Formula  Space group  Case  Theory  Remark  Result  expt.
h-ZrRuP  P-62m  -  rev-vdW-DF2  -  volume 15.4 Å³ per atom  -
Hf2ZrTiS8  P2/m  -  GGA-PBE  doubtful  electron effective mass 0.58 electron masses  -
TiTaCN  P4/mmm  -  GGA-PBE  -  density of states within about 0.2 eV of the Fermi level 0.355 states/eV per atom; mean Fermi velocity 7.739 10⁵ m/s; shear modulus (Hill average) 193.8 GPa; Young's modulus (Hill average) 478.4 GPa; elastic constant C11 521.8 GPa; elastic constant C12 244.5 GPa  -
Cu1 Ir1  No. 187  -0.75% uniaxial strain along [1-100]  GGA-PBEsol  -  lattice constant a 2.642 Å; lattice constant c 4.282 Å; density 16.32 g/cm³; mean distance to the nearest neighbour 2.631 Å; shortest distance from Cu to its first shell of neighbours 2.631 Å; longest distance from Cu to its first shell of neighbours 2.663 Å  -
Ag1 Cu1 La1  No. 187  -  GGA-PBE  -  lattice constant a 4.580 Å; lattice constant c 3.837 Å; density 7.392 g/cm³; mean distance to the nearest neighbour 2.852 Å  -
La3Ni4Sn4  Immm  -  GGA-PBE  -  formation energy -0.56 eV per atom  -
wurtzite ZnSe  P63mc  -1.5% biaxial strain in the (0001) plane  WC  -  electron effective mass 0.09 electron masses  unstrained ZnSe (F-43m): electron mass 0.137 m_e (bare mass, polaron effect removed, cyclotron resonance)
Al1 C4 Nb6 Si1  No. 187  -  GGA-PBE  -  density of states within about 0.4 eV of the Fermi level 0.372 states/eV per atom  -
Pb5 Se7 Sn3 Te1  No. 6  -  LDA  -  volume 27.2 Å³ per atom  -
Cd1 S1 Se1 Sn1  -  sheet  HSE06  -  calculated smallest direct gap 1.137 eV  -
antimony(III) telluride (Sb2Te3)  -  sheet  GGA-PBEsol  -  lowest optical phonon at the zone centre (negative if imaginary) 48.08 cm⁻¹  -
MgZnO2  P4/mmm  +1.5% biaxial strain in the (001) plane, other dimensions held  LDA  -  energy relative to the unstrained cell 5.257 meV/atom; mean in-plane stress, positive in tension 5.704 GPa  -
Ge1 O8 Sn3  No. 71  +1.5% uniaxial strain along [010], other dimensions held  PET-MAD-S 1.6 (machine-learned potential)  -  energy relative to the unstrained cell 3.217 meV/atom; uniaxial stress, positive in tension 5.818 GPa  -
germanium monosulfide (GeS)  -  sheet  HSE06@PBE  -  electron affinity 3.10 eV  -
Co1 Fe7  No. 65  -  GGA-PBE  -  volume 11.5 Å³ per atom  -
O1 Rb1  No. 225  -  GGA-PBEsol  -  density of states within about 0.2 eV of the Fermi level 3.378 states/eV per atom; mean Fermi velocity 1.445 10⁵ m/s; energy relative to the P-62m structure 630.2 meV/atom  -